First-principles data

the gas-phase DEA reaction GeFCl$_{3}$ + e⁻ → GeCl$_{3}$ + F⁻ was studied in PBE0-D3(BJ)//ωB97X-D3(BJ) (remark: not checked against measurements), where its thermochemical threshold energy at 0 K equals 1.68 eV.